Simulation summary

compound; symmetry; method; result
triclinic C10H5ClO3; P-1, no. 2; r2SCAN+rVV10; "DOS effective mass md* of the conduction band 5.9 m₀; Nc at 300 K 3.6e+20 cm^-3; energy difference between the first and second conduction bands 0.02 eV; mh* 28 m₀; density of states effective mass of holes 16 m₀; 300 K effective density of valence-band states NV 1.5e+21 cm^-3"
C15H16BrNO4; P21; r2SCAN+rVV10; "DOS effective mass md* of the conduction band 2.7 m₀; Nc at 300 K 1.1e+20 cm^-3; energy difference between the first and second conduction bands 0.00 eV; mh* 12 m₀; density of states effective mass of holes 7.4 m₀; 300 K effective density of valence-band states NV 5.1e+20 cm^-3"
tetragonal K2CaSnS4; I-42m, no. 121; r2SCAN+rVV10; "DOS effective mass md* of the conduction band 0.49 m₀; Nc at 300 K 8.7e+18 cm^-3; energy difference between the first and second conduction bands 1.56 eV; mh* 1.7 m₀; density of states effective mass of holes 2.9 m₀; 300 K effective density of valence-band states NV 1.2e+20 cm^-3"
Hg3CdS4; I-42m; r2SCAN+rVV10; "DOS effective mass md* of the conduction band 0.034 m₀; Nc at 300 K 1.6e+17 cm^-3; energy difference between the first and second conduction bands 3.28 eV; mh* 0.76 m₀; density of states effective mass of holes 1.9 m₀; 300 K effective density of valence-band states NV 6.5e+19 cm^-3"
OsOF3; P212121; r²SCAN; "DOS effective mass md* of the conduction band 10 m₀; Nc at 300 K 8.3e+20 cm^-3; E(next same-spin CB) − E(lowest CB) 0.03 eV; mh* 0.88 m₀; density of states effective mass of holes 5.4 m₀; 300 K effective density of valence-band states NV 3.1e+20 cm^-3"
tetragonal K5CuTeS2; P4/mmm, no. 123; r2SCAN+rVV10; "DOS effective mass md* of the conduction band 0.42 m₀; Nc at 300 K 6.9e+18 cm^-3; energy difference between the first and second conduction bands 1.05 eV; mh* 3.5 m₀; density of states effective mass of holes 5.3 m₀; 300 K effective density of valence-band states NV 3.1e+20 cm^-3"
cubic neodymium aluminate; -; r²SCAN; "DOS effective mass md* of the conduction band 0.66 m₀; Nc at 300 K 1.4e+19 cm^-3; energy difference between the first and second conduction bands 0.00 eV; mh* 1.5 m₀; density of states effective mass of holes 3.0 m₀; 300 K effective density of valence-band states NV 1.3e+20 cm^-3"
triclinic TlHg2InCl4; P1, no. 1; r2SCAN+rVV10; "DOS effective mass md* of the conduction band 1.5 m₀; Nc at 300 K 4.6e+19 cm^-3; energy difference between the first and second conduction bands 0.79 eV; mh* 0.57 m₀; density of states effective mass of holes 0.87 m₀; 300 K effective density of valence-band states NV 2e+19 cm^-3"
C6H20FeN14O8; P-1; r2SCAN+rVV10; "DOS effective mass md* of the conduction band 16 m₀; Nc at 300 K 1.6e+21 cm^-3; E(next same-spin CB) − E(lowest CB) 0.16 eV; energy separation to the opposite-spin conduction band minimum 0.20 eV; density of states effective mass of holes 13 m₀; 300 K effective density of valence-band states NV 1.1e+21 cm^-3"
monoclinic Tl2PaTe3; C2/m, no. 12; r2SCAN+rVV10; "DOS effective mass md* of the conduction band 9.2 m₀; Nc at 300 K 7e+20 cm^-3; E(next same-spin CB) − E(lowest CB) 0.00 eV; density of states effective mass of holes 28 m₀; 300 K effective density of valence-band states NV 3.8e+21 cm^-3; spacing between the uppermost valence band and the next one of like spin 0.43 eV"
tetragonal HgBeSe2; I-42d, no. 122; r²SCAN; "DOS effective mass md* of the conduction band 0.15 m₀; Nc at 300 K 1.5e+18 cm^-3; energy difference between the first and second conduction bands 0.85 eV; mh* 0.69 m₀; density of states effective mass of holes 0.82 m₀; 300 K effective density of valence-band states NV 1.9e+19 cm^-3"
orthorhombic AcAmZr2O7; Imma, no. 74; r²SCAN; "DOS effective mass md* of the conduction band 9.1 m₀; Nc at 300 K 6.9e+20 cm^-3; E(next same-spin CB) − E(lowest CB) 0.00 eV; energy separation to the opposite-spin conduction band minimum 1.65 eV; mh* 6.4 m₀; density of states effective mass of holes 7.3 m₀"